## F/Si(100)-(2×1) with F-Si-Si-F dimers, etch step CF3(g) → CF3 (on the site's neighbour Si), with none of the surface's bonds parted (the first reaction of CF3• near the Si-Si back bond of (*Si)2(*SiF)SiF), in-plane cell area of 1.18 nm²
HSE06-D3(BJ)//r2SCAN+rVV10 results
remark: its k-points omit Γ, so the gap may be too wide
calculated pre-reaction bandgap of the thin slab with surface states: 1.88 eV
highest occupied level of the slab relative to the vacuum level before reaction: -7.12 eV
vacuum-referenced lowest unoccupied eigenvalue of the slab prior to the step: -5.24 eV
calculated transition-state bandgap of the thin slab with surface states: 1.65 eV
calculated thin-slab energy gap with the products still on the surface, taking surface states into account: 0.84 eV

## 4H-silicon carbide, C interstitial paired with a Sc-for-Si substitution, quasi-cubic Si site, spin moment 0 μB in charge state -1 and 1 μB in charge state -2
HISS results
remark: such values missed their lab check
PL FWHM (0 K, hole capture, initial charge -2): 0.45 eV

## intermediate in the aqueous cleavage of the Ge-O bond of Ge(OH)3-OSiH3 (a cluster model of SiGe's oxide) by F⁻, 4 further explicit waters, etchant at 1 mol/L, associative path; at this point: adduct
B3LYP-D4/C-PCM results
r(Ge–O_leaving): 1.864 angstrom
new Ge–F bond length: 1.909 angstrom
∠(new bond, bond to LG): 179 degrees

## α-cristobalite SiO2(101) at a surface fluorine density of 4.9 nm⁻², ligand transfer F* + AlH(CH3)2 → H* + AlF(CH3)2, which hands H to a top Si atom (originally bonded to 3 O and 1 F), cell area 1.63 nm²
HSE06-D3(BJ)//r2SCAN+rVV10 results
remark: r2SCAN+rVV10 missed its lab check on barriers; a higher saddle may lie on the way
E_a from the adsorbed state: 0.18 eV
transition state energy with respect to the separated reactants: -0.36 eV
activation energy of the reverse reaction, measured from the adsorbed products: 0.68 eV
effective activation energy E_a,eff (largest uphill climb from any state to a later one, desorption included): 0.53 eV

## amorphous 1:2:1 indium-gallium-zinc oxide, O atom (bonded to 3 Ga; 3.26 Å from the defect) at interstitial H (charge -1; as H on metal; nearest metals Zn at 1.6 Å, Ga at 1.9 Å, Ga at 3.0 Å, Ga at 3.1 Å and Ga at 3.2 Å)
HSE06 on r2SCAN geometries results
remark: such values missed their lab check; a learned potential made the glass; usually not the lowest form at this charge
oxygen-17 quadrupolar coupling C_Q: 5.08 MHz

## gamma-indium monoselenide in R3m, Co in an interstitial position
r2SCAN+rVV10 with HSE06 band edges results
remark: a lower state may be missing; less sure for a partly filled d or f shell
(+/0) charge transition level above the VBM: 0.87 eV
(+/0) charge transition level below the CBM: 0.29 eV

## non-crystalline Ga2O3, Ga atom (bonded to 5 O at 1.89 to 2.07 Å), melt-quench model no. 7, without defects
LAK on r2SCAN geometries results
remark: such values missed their lab check; a learned potential made the glass
⁷¹Ga quadrupolar coupling constant C_Q: -17.3 MHz

## hydroxylated monoclinic ZrO2(001) surface (7.5 bridging OH/nm²), Cl atom (in AlCl2; bonded to Al) of the adsorbed product of the step O-H* + AlCl3 → O-AlCl2* + HCl, surface coverage 0.93 nm⁻²
PBEsol ΔSCF on r2SCAN+rVV10 geometries results
remark: its lab check passed, but had no case like this; the product may have lower forms
Cl 2p3/2 BE (vs. E_vac of the adsorbate-free surface, one-point calibration to experiment): 203.42 eV

## cubic scandium oxide in Ia-3, H in an interstitial position, total magnetic moment 1 μB for q = 0 and 0 μB for q = -1
HSE06 results
remark: one charge is never the lowest (negative U); from an extrapolated curve; such barriers missed their lab check, and real ones can be far lower
height of the crossing point above the initial-state minimum in the configuration coordinate diagram, hole capture at q = -1: 0.12 eV

## Cl elimination from adsorbed cyclo[C(CH2CH3)(SiCl2)CHCHCHCH] to cyclo[C(CH2CH3)(SiCl)CHCHCHCH]* and Cl* on the NiSi(010) surface terminated by both Ni and Si (axes b < a < c)
harmonic transition-state theory on rev-vdW-DF2 results
remark: this method missed its lab check on barriers; the saddle has no imaginary mode on a rigid slab
log10 of the forward rate constant in s⁻¹ at 200 °C: 9.3
log10 of the forward rate constant in s⁻¹ at 300 °C: 9.9
log10 of the forward rate constant in s⁻¹ at 400 °C: 10.3
log10 of the reverse rate coefficient in s⁻¹ per surface site at 300 °C, for unit coverages of the reacting species: 8.5

## elementary step SiH2I2* → SiHI2* + H* on CoSi(100) (Co/Si termination, CO precoverage 3.4 nm⁻²), A = 1.17 nm²
rev-vdW-DF2 results
remark: this method missed its lab check on clean surfaces' barriers
reverse reaction barrier with respect to separately adsorbed products: 0.25 eV
E_a,app (from the gas-phase reactant): -2.12 eV

## the reaction Ir(MeCp)(cod)* → Ir(MeCp)* + cod* on Ir(211) precovered with 1.1 (MeCp) per nm², 1.82 nm² cell, cod: 1,5-cyclooctadiene
optB88-vdW//rev-vdW-DF2 results
remark: the same calculation in rev-vdW-DF2 missed its lab check on clean surfaces' barriers; DFT didn't follow the whole path; it binds differently on the clean surface; the clean surface's value is doubtful
change in apparent activation energy relative to the clean surface, both measured from the gas phase: 0.73 eV

## wurtzite ZnO in P63mc, Ag on Zn's site next to Al on Zn's site, charge +1, spin 1/2, about C1 symmetry, nucleus: Zn with 4 O at 1.96 to 1.99 Å, 3.36 Å from the atom with the most spin
HSE06 results
remark: the isotropic part lacks core polarization
isotropic part of the zinc-67 hyperfine coupling: -6.45 MHz
⁶⁷Zn dipolar hyperfine coupling T (A∥ = a_iso + 2T): 0.77 MHz

## Sn-doped tetragonal ZrO2 (P42/nmc) with 6.25% of the cation sites substituted, -2% biaxial strain relative to the polar phase's (111) plane, lowest-energy orientation for this phase, one Zr30Sn2O64 SQS cell
r2SCAN+rVV10 results
remark: this method missed its lab check
energy above the polar Pca2_1 film: 3.8 meV per formula unit

## amorphous In-Ga oxide (In:Ga = 1:2), O atom (bonded to 3 Ga; 2.88 Å from the defect) at an O vacancy with one H 4.3 Å away (charge +1; as H on metal; the missing O was bonded to 1 In and 2 Ga; the metals nearest to the vacant site are Ga at 1.9 Å, In at 2.0 Å, Ga at 2.3 Å, In at 2.9 Å and Ga at 3.5 Å)
LAK on r2SCAN geometries results
remark: such values missed their lab check; a learned potential made the glass
oxygen-17 quadrupolar coupling C_Q: 4.57 MHz

## V_O near the interface of orthorhombic HfO2 with its (100) face on amorphous SiO2, at a depth of 5.8 Å inside the orthorhombic HfO2, measured from interface 1, with 3 Hf nearest neighbours
HSE06 results
remark: one site in one model; this method missed its lab check
+1/0 trap level above the valence band edge of amorphous SiO2: 4.68 eV
CTL (+1/0) depth below the a-SiO2 CBM: 2.79 eV
ε(0/-1) above the valence band of orthorhombic-phase HfO2: 5.32 eV
thermodynamic (0/-1) charge-state transition level below the CB minimum of orthorhombic-phase HfO2: 0.71 eV
0/-1 trap level above the valence band edge of amorphous SiO2: 5.91 eV
CTL (0/-1) depth below the a-SiO2 CBM: 1.56 eV